DFT results

At the a dielectric-dependent hybrid + spin-orbit coupling level, the β-Al₀.₂₅In₀.₅Ga₁.₂₅O₃/β-Al₀.₇₅In₀.₅Ga₀.₇₅O₃ heterojunction, strained to β-Ga₂O₃ (010) (remark: this method failed a lab check: barrier for holes) shows a valence-band edge of β-Al₀.₂₅In₀.₅Ga₁.₂₅O₃ above that of β-Al₀.₇₅In₀.₅Ga₀.₇₅O₃ of 0.0944 eV.